DFT results

N3 Nb2 Sb2 Ti2 (space group P3̄m1)
functional: DFT-r2SCAN
theoretical density: 6.95 g cm⁻³
E_hull (compound itself excluded from the hull): 164 meV per atom
atomisation energy per atom: 5.73 eV atom⁻¹
N(EF): 0.41 per eV per atom

Ga1 Hg1 O2 (space group C2/m)
functional: DFT-r2SCAN
theoretical density: 8.85 g cm⁻³
E_hull (compound itself excluded from the hull): 38 meV per atom
atomisation energy per atom: 3.61 eV atom⁻¹

Th3Pd20Ge6 (space group Fm-3m)
functional: DFT-r2SCAN
theoretical density: 11.08 g cm⁻³
E_hull (compound itself excluded from the hull): 7 meV per atom
atomisation energy per atom: 4.94 eV atom⁻¹
N(EF): 0.28 per eV per atom

Cu3 Hg1 Mg3 O8 Sb1 (space group R3̄m)
functional: r2SCAN+rVV10
theoretical density: 6.19 g cm⁻³
E_hull (compound itself excluded from the hull): 20 meV per atom
atomisation energy per atom: 4.51 eV atom⁻¹

ilmenite NiTiO3 (space group R-3)
functional: r2SCAN+U
theoretical density: 5.07 g cm⁻³
E_hull (compound itself excluded from the hull): -7 meV per atom
expt.: density 5.097 g/cm³

Al4 Mg1 Mn1 Te8 (space group P4̄)
functional: DFT-r2SCAN
theoretical density: 4.40 g cm⁻³
E_hull (compound itself excluded from the hull): 0 meV per atom
atomisation energy per atom: 3.32 eV atom⁻¹

SrLa2IrO6 (space group P21/c)
functional: DFT-r2SCAN
theoretical density: 7.43 g cm⁻³
E_hull (compound itself excluded from the hull): 75 meV per atom
atomisation energy per atom: 6.08 eV atom⁻¹

Ce1 N6 Zn1 Zr3 (space group Cmc2₁)
functional: DFT-r2SCAN
theoretical density: 6.66 g cm⁻³
E_hull (compound itself excluded from the hull): 19 meV per atom
atomisation energy per atom: 6.17 eV atom⁻¹

Zn15Sn16GeAs8P24 (space group P1)
functional: r2SCANh
theoretical density: 4.78 g cm⁻³
E_hull (compound itself excluded from the hull): 34 meV per atom

SrSiO₃ (strontium metasilicate) (space group P6₃/mmc)
functional: DFT-r2SCAN
theoretical density: 4.71 g cm⁻³
atomisation energy per atom: 6.03 eV atom⁻¹
expt.: SrSiO3 (hexagonal SrSiO3): density 3.65 g/cm³ (single crystal)

N1 Sc4 Si2 (space group Pbam)
functional: DFT-PBEsol
theoretical density: 3.40 g cm⁻³
E_hull (compound itself excluded from the hull): 238 meV per atom
N(EF): 0.80 per eV per atom

Al2 Hg2 Li4 S9 Si1 (space group C2)
functional: DFT-r2SCAN
theoretical density: 3.52 g cm⁻³
E_hull (compound itself excluded from the hull): 33 meV per atom
atomisation energy per atom: 3.63 eV atom⁻¹